Simulation summary

| compound | symmetry | case | functional | remark | result |
|---|---|---|---|---|---|
| La2Ni2SbP | P-6m2 | - | r2SCAN | - | near-Fermi-level density of states (DOS, window half-width ≈ 0.4 eV) 0.517 states/eV per atom |
| VRu2Zn | P4/mmm | - | HSE06 | - | near-Fermi-level density of states (DOS, window half-width ≈ 0.4 eV) 0.497 states/eV per atom; Voigt–Reuss–Hill shear modulus 106.3 GPa; Young's modulus E in the Hill approximation 277.5 GPa; C11 416.4 GPa; C12 167.1 GPa; C13 177.4 GPa |
| B2 PdAl | Pm-3m | Sn substituting for Pd, 12.5% Sn | PBEsol | - | near-Fermi-level density of states (DOS, window half-width ≈ 0.4 eV) 0.241 states/eV per atom |
| CsUAgSe3 | Cmcm | - | PBEsol+SOC | - | near-Fermi-level density of states (DOS, window half-width ≈ 0.4 eV) 0.839 states/eV per atom; maximum spin magnetic moment on a single atom 1.651 Bohr magnetons; maximum absolute local orbital moment 2.645 Bohr magnetons |
| Sr4YSe5 | I4/m | substitutional Te impurity at the Se site (next to 4 Sr and 2 Y), 1 out of 15 | r2SCAN | - | near-Fermi-level density of states (DOS, window half-width ≈ 0.4 eV) 0.269 states/eV per atom |
| Ba2IrAgN | P4/mmm | neutral Ba vacancy, supercell size: 30 atoms | r2SCAN+SOC | - | near-Fermi-level density of states (DOS, window half-width ≈ 0.4 eV) 0.374 states/eV per atom |
| Hf4InGaN2 | P-6m2 | P substituting for N, 1 in 8 | HSE06 | - | near-Fermi-level density of states (DOS, window half-width ≈ 0.4 eV) 0.275 states/eV per atom |
| Nb2Ge | I4/mcm | Ti substituting for Nb, 1 in 16 | r2SCAN+SOC | - | near-Fermi-level density of states (DOS, window half-width ≈ 0.4 eV) 0.670 states/eV per atom |
| GdCoPb2Si | Fmm2 | - | r2SCAN | - | near-Fermi-level density of states (DOS, window half-width ≈ 0.4 eV) 0.426 states/eV per atom; electron spin polarization in an energy window around E_F -6.35 %; Voigt–Reuss–Hill shear modulus 31.90 GPa; Young's modulus E in the Hill approximation 84.24 GPa; maximum spin magnetic moment on a single atom 7.133 Bohr magnetons; Poisson's ratio from the Hill-averaged bulk and shear moduli 0.320 |
| Zr2AuZn | I4/mmm | Mg substituting for Zn, 1 in 8 | HSE06 | - | near-Fermi-level density of states (DOS, window half-width ≈ 0.4 eV) 0.828 states/eV per atom |
| Ti3IrO | I4/mcm | substitutional Sb impurity at the Ir site, 1 out of 8 | BLYP | - | near-Fermi-level density of states (DOS, window half-width ≈ 0.4 eV) 0.860 states/eV per atom |
| Ti3Ni4 | R-3 | substitutional Ta impurity at the Ti site, 1 out of 12 | HSEsol | - | near-Fermi-level density of states (DOS, window half-width ≈ 0.4 eV) 0.481 states/eV per atom |
| Ba2Zn6Sn3 | P31m | La substituting for Ba, 1 in 6 | optB88-vdW | - | near-Fermi-level density of states (DOS, window half-width ≈ 0.4 eV) 0.261 states/eV per atom |
| Nb4N5 | I4/m | Na substituting for Nb, 25% Na | HSE06 | - | near-Fermi-level density of states (DOS, window half-width ≈ 0.4 eV) 0.083 states/eV per atom |
| TiPt4S3Se7 | P3m1 | - | N12 | doubtful: the average over energy may be far from the value at the Fermi level itself, and can even change the other way | near-Fermi-level density of states (DOS, window half-width ≈ 0.4 eV) 0.255 states/eV per atom |
| YRh2Sn | I4/mmm | substitutional Ga impurity at the Sn site, 1 out of 8 | LDA (VWN) | - | near-Fermi-level density of states (DOS, window half-width ≈ 0.4 eV) 0.442 states/eV per atom |
| fluorite-type PtIn2 | - | substitutional vanadium impurity at the Pt site, 1 out of 8 | PBEsol | - | near-Fermi-level density of states (DOS, window half-width ≈ 0.4 eV) 0.453 states/eV per atom; electron spin polarization in an energy window around E_F 2.48 %; net spin magnetisation per cell 2.338 Bohr magnetons; maximum spin magnetic moment on a single atom 2.059 Bohr magnetons |
| Li2MgIn | Fm-3m | substitutional Cu impurity at the Li site, 1 out of 16 | AM05 | - | near-Fermi-level density of states (DOS, window half-width ≈ 0.4 eV) 0.286 states/eV per atom |
| TiMo2Si2C5 | P3m1 | substitutional In impurity at the Si site (site 1 of 2), 1 out of 8 | HSE06 | - | near-Fermi-level density of states (DOS, window half-width ≈ 0.4 eV) 0.340 states/eV per atom |
| TaRh2 | I41/amd | - | r2SCAN | - | near-Fermi-level density of states (DOS, window half-width ≈ 0.4 eV) 0.533 states/eV per atom |
| CaPt5Sb | P-1 | Sn substituting for Sb, 1 in 6 | r2SCAN | doubtful: the cells may differ in a second way, such as a distortion that only some of them made, so their differences needn't come from the stated change | near-Fermi-level density of states (DOS, window half-width ≈ 0.4 eV) 0.595 states/eV per atom |
| MoVS3Te | P-6m2 | neutral S-on-Te antisite, 36-atom cell | LDA | - | near-Fermi-level density of states (DOS, window half-width ≈ 0.4 eV) 0.455 states/eV per atom; electron spin polarization in an energy window around E_F -9.90 %; net spin magnetisation per cell 2.933 Bohr magnetons; maximum spin magnetic moment on a single atom 0.610 Bohr magnetons |
| Mg2ZrRh | F-43m | substitutional Cd impurity at the Mg site (next to 4 Mg and 4 Zr), 1 out of 16 | PBEsol | - | near-Fermi-level density of states (DOS, window half-width ≈ 0.4 eV) 0.825 states/eV per atom |
| ordered Ge2.5Si0.5C | Pm | - | vdW-DF2 | - | near-Fermi-level density of states (DOS, window half-width ≈ 0.4 eV) 0.155 states/eV per atom |